Computed values

At the r2SCAN meta-GGA level, N_O–Sr_Hf in baddeleyite-type HfO2 (lowest-energy configuration for each charge state) (remark: the supercell may bias an open shell's anisotropy; not checked against measurements) shows a change in formation energy per unit tensile biaxial strain in the (001) plane for charge state +2 with the Fermi level at the valence band maximum of -199 meV/% and a first derivative of the defect formation energy with respect to tensile strain, [100] uniaxial stress, q = +2, Fermi level pinned at the top of the valence band of -29 meV/%.